{"formula": "calcium bismuth nitride (CaBiN)", "sg": "#59", "xc": "PET-OMAD-S (machine-learned potential)", "incompressibility [GPa]": 52}